Computed values

Task: estimate the DFT (LDA) result for the (010) surface plane of orthorhombic Cu$_{2}$GeSe$_{3}$ (5.9 Å film) (remark: doubtful: it includes the strain energy of another functional's geometry).
Answer: surface energy per unit area 0.45 J/m²

Task: estimate the PET-OMAD-S (machine-learned potential) result for the (110) surface plane of gamma TiAl (17.9 Å film).
Answer: surface energy per unit area 1.79 J/m²

Task: estimate the DFT (PBE) result for the (110) surface plane of Al1 Sb1 [F$\bar{4}$3m, no. 216] (8.8 Å film).
Answer: surface energy per unit area 0.55 J/m²

Q: What does DFT (PBEsol) give for the (11$\bar{2}$0) surface plane of N1 W1 [P6$_{3}$mc, no. 186] (7.2 Å film)?
A: The surface energy per unit area is 1.75 J/m².

Task: estimate the PET-MAD-S 1.6 (machine-learned potential) result for the (10$\bar{1}$0) surface plane of Al3 Nb1 Ti2 [P$\bar{3}$m1, no. 164] (11.7 Å film).
Answer: surface energy per unit area 2.11 J/m²

Q: What does RPBE give for the (0001) surface plane of Ag2 Li1 [P$\bar{3}$m1, no. 164] (6.8 Å film)?
A: The surface energy per unit area is 0.40 J/m².

Q: What does DFT (PBE) give for the (11$\bar{2}$0) surface plane of ordered Ta$_{0.5}$Nb$_{0.5}$C [R$\bar{3}$m, no. 166] (9.4 Å film) (remark: doubtful: it includes the strain energy of another functional's geometry)?
A: The surface energy per unit area is 3.18 J/m².

Task: estimate the DFT (PBE) result for the (0001) surface of CaMg2Sb2 [P-3m1] (22.4 Å film) (remark: doubtful: it includes the strain energy of another functional's geometry).
Answer: surface energy per unit area 0.60 J/m²

Task: estimate the DFT (PBE) result for the (10$\bar{1}$0) surface plane of Hf1 K2 S6 Sb2 [P$\bar{3}$, no. 147] (11.7 Å film) (remark: doubtful: it includes the strain energy of another functional's geometry).
Answer: surface energy per unit area 0.38 J/m²

Q: What does DFT (LDA) give for the (0001) surface plane of ilmenite-type MgSnO$_{3}$ [R$\bar{3}$, no. 148] (4.6 Å film)?
A: The surface energy per unit area is 1.12 J/m².

Q: What does MACE-MPA-0 (machine-learned potential) give for the (11$\bar{2}$0) surface plane of norsethite BaMgC$_{2}$O$_{6}$ [R$\bar{3}$m, no. 166] (7.5 Å film)?
A: The surface energy per unit area is 0.84 J/m².

Q: What does DFT (PBEsol) give for the (110) surface of NiS [Fm-3m] (9.9 Å film)?
A: The surface energy per unit area is 0.87 J/m².

Task: estimate the PBE+rVV10L result for the (001) surface plane of B12 La1 [Fm$\bar{3}$m, no. 225] (7.6 Å film) (remark: doubtful: it includes the strain energy of another functional's geometry).
Answer: surface energy per unit area 3.58 J/m²

Q: What does PET-OMAD-S (machine-learned potential) give for the (10-10) surface of wurtzite InP [P63mc] (7.2 Å film)?
A: The surface energy per unit area is 0.60 J/m².
As measured, InP (F-43m) has a surface energy of 0.86 J/m² (single crystal, (110) face, indentation bend fracture).

Q: What does vdW-DF-C09 give for the (111) surface of IrSi2 [Fm-3m] (13.1 Å film) (remark: doubtful: it includes the strain energy of another functional's geometry)?
A: The surface energy per unit area is 1.51 J/m².

Task: estimate the DFT (PBEsol) result for the (11-20) surface of In5P3As2 [R3m] (4.2 Å film).
Answer: surface energy per unit area 0.51 J/m²